Calculated properties

Task: estimate the DFT-HSE06 result for hydrogen interstitial (H_i) in amorphous In-Zn oxide with In:Zn = 1:2 (E$_F$ − E$_{CBM}$ = 0, Δμ = 0 with respect to ½H$_2$) (remark: a learned potential made the glass; the activation energy is too high, to judge by measurements).
Answer: sample-to-sample σ of the lowest-site formation energy plus long-range migration barrier, q = +1 0.11 eV